Calculated properties

Nb4VC2N3 (P3m1), neutral C vacancy (next to 3 Nb and 3 V), 40-atom cell, from the pure elements
functional: PET-OMAD-S (machine-learned potential)
defect formation enthalpy ΔHf: 1.7 eV

Sr₂H₃B₅O₁₁ (C2, #5), neutral vacancy on the hydrogen sublattice (V_H) (1-fold site), 42-atom cell, from the pure elements
functional: PBEsol
remark: doubtful: the cell isn't fully relaxed
defect formation enthalpy ΔHf: 3.3 eV

Al₂InNAs₂ (I4̄m2, #119), neutral arsenic self-interstitial (Asᵢ), 30-atom cell, from the pure elements
functional: r2SCAN
defect formation enthalpy ΔHf: 0.0 eV

Zn₅Be₂S₄Se₃ (R3m, #160), neutral vacancy on the zinc sublattice (V_Zn) (site 4 of 5), 56-atom cell, from the pure elements
functional: r2SCAN
remark: doubtful
defect formation enthalpy ΔHf: 3.4 eV

Ge₁₁Si (R3, #146), neutral vacancy on the germanium sublattice (V_Ge) (site 4 of 7), 48-atom cell, Si-rich
functional: r²SCAN+SOC
remark: doubtful: it includes the strain energy of another functional's geometry
defect formation enthalpy ΔHf: 2.8 eV

GaZr₄C₃ (P6₃/mmc, #194), neutral vacancy on the zirconium sublattice (V_Zr) (3-fold site), 48-atom cell, from the pure elements
functional: PBEsol
defect formation enthalpy ΔHf: 5.7 eV

Ti2Ir9Ni (P4/mmm), neutral Ni vacancy, 48-atom cell, from the pure elements
functional: HSE06
remark: doubtful: it includes the strain energy of another functional's geometry
defect formation enthalpy ΔHf: 1.9 eV

Hf4GaN2 (P21/m), neutral N-on-Ga antisite, 28-atom cell, from the pure elements
functional: PBEsol
remark: doubtful: it relaxed to a cell whose proportions differ from the given one's by over 8%
defect formation enthalpy ΔHf: -1.0 eV

WPt6In (P4/mmm), neutral W-on-In antisite, 32-atom cell, from the pure elements
functional: PBEsol
defect formation enthalpy ΔHf: 2.0 eV

Ga₂In₂P₃As (P1, #1), neutral gallium on the indium site (Ga_In) (site 1 of 4), 32-atom cell, from the pure elements
functional: LDA
remark: doubtful: it includes the strain energy of another functional's geometry
defect formation enthalpy ΔHf: -0.2 eV

NbLi₇O₆ (R3, #146), neutral vacancy on the lithium sublattice (V_Li) (site 3 of 3), 28-atom cell, from the pure elements
functional: LDA
remark: doubtful: it includes the strain energy of another functional's geometry
defect formation enthalpy ΔHf: 4.6 eV

ScAcO₃ (R3̄c, #167), neutral vacancy on the actinium sublattice (V_Ac), 40-atom cell, from the pure elements
functional: HSE06
remark: doubtful: it includes the strain energy of another functional's geometry
defect formation enthalpy ΔHf: 14.3 eV

AlGa₅As₅Sb (Pm, #6), neutral aluminum on the gallium site (Al_Ga) (site 1 of 5), 24-atom cell, from the pure elements
functional: r²SCAN+D3(BJ)-ATM
remark: doubtful: it includes the strain energy of another functional's geometry
defect formation enthalpy ΔHf: -0.2 eV

Zn₃MgS₃Te (Pm, #6), neutral vacancy on the sulfur sublattice (V_S) (site 3 of 3), 32-atom cell, from the pure elements
functional: PBEsol
defect formation enthalpy ΔHf: 3.6 eV

Ti3Pd5 (Ibam), neutral C interstitial, 32-atom cell, Pd-rich
functional: PET-MAD-S 1.6 (machine-learned potential)
defect formation enthalpy ΔHf: 0.4 eV

LaBaF₅ (C2/c, #15), neutral copper at an interstitial site (Cuᵢ), 28-atom cell, from the pure elements
functional: r²SCAN+rVV10
remark: doubtful: it includes the strain energy of another functional's geometry
defect formation enthalpy ΔHf: 4.2 eV